Calculated properties

We ran DFT (r2SCAN) on RhSn (Pnma) (+2.4% biaxial strain in the (100) plane, other dimensions held) and found that its nearest-neighbor distance averaged over all atoms is 2.698 angstrom, its d$_{min}$(Rh–first shell) is 2.698 angstrom and its largest Rh–ligand distance in the first coordination shell is 2.931 angstrom.
When Mo$_4$C$_3$ (R$\bar{3}$m) is calculated with DFT (r2SCAN), the computed bandgap energy is 0.0 eV.
When Sn$_4$Se$_3$SC$_4$N$_4$F$_4$ (Pm) (+1.5% biaxial strain in the (001) plane) is calculated with rev-vdW-DF2, the computed bandgap energy is 2.5 eV.
We ran hybrid DFT (HSE06) on Sc$_6$AlN$_7$ (I4/mmm) (at 3 GPa) and found that its computed min. direct gap is 0.967 eV.
When Pt$_5$Ni (P4/mmm) (spins alternating (001) planes) is calculated with HISS, the computed bandgap energy is 0.0 eV.
When ZnSbSe$_2$I (C2/m) is calculated with SevenNet-0 (machine-learned potential) (remark: doubtful: it relaxed to a cell whose proportions differ from the given one's by over 8%), the lowest ω$_{opt}$(Γ) (< 0 if imaginary) is -62.90 cm^-1.
We ran SCAN+rVV10 on Fe$_4$CoSn$_2$ (R$\bar{3}$m) (at 6 GPa) and found that its computed bandgap energy is 0.0 eV.
We ran DFT (r2SCAN) on Pd$_9$AgBi$_2$ (P4/mmm) (at 4 GPa) and found that its lattice parameter a is 4.023 angstrom, its cell length c is 12.01 angstrom, its density is 12.67 g/cm³, its nearest-neighbor distance averaged over all atoms is 2.802 angstrom, its d$_{min}$(Bi–first shell) is 2.797 angstrom and its largest Bi–ligand distance in the first coordination shell is 2.929 angstrom.
We ran DFT (r2SCAN) on Y3ScO6 (R-3) (+2.25% biaxial strain in the (10-10) plane, other dimensions held) and found that its CBM effective mass is 0.56 m_0.
When AlGaPbBr$_6$ (R3) (+1% uniaxial strain along [11-20], other dimensions held) is calculated with rev-vdW-DF2, the hole effective mass (harmonic mean over directions) is 1.212 m_0, the E$_{strain}$ is 0.095 meV atom⁻¹ and the uniaxial stress (tension positive) is 0.202 GPa.
When Sc$_2$Ge$_3$S$_3$Te$_3$ (R3m) is calculated with DFT (LDA) (remark: doubtful: it includes the strain energy of another functional's geometry), the E$_f$ is -0.7 eV atom⁻¹.
When WPt$_2$S$_3$Se$_3$ (Cm) is calculated with r2SCAN+rVV10, the E$_f$ is -0.4 eV atom⁻¹.
We ran SevenNet-l3i5 (machine-learned potential) on Pt$_2$AuCu$_2$Pd$_3$ (C2/m) (+2.4% uniaxial strain along [010]) and found that its E$_{strain}$ is 1.857 meV atom⁻¹ and its uniaxial stress (tension positive) is 1.715 GPa.
When Mg$_3$Pd$_4$Al (I4/mmm) is calculated with DFT (LDA), the E$_f$ is -0.8 eV atom⁻¹.
When YGaN$_2$ (P3m1) (on the lattice of InGaN2) is calculated with HSE06@PBE, the computed min. direct gap is 3.033 eV.
We ran DFT (r2SCAN) on ZrNbInC (P-3m1) and found that its mean atomic volume is 17 Å³ per atom.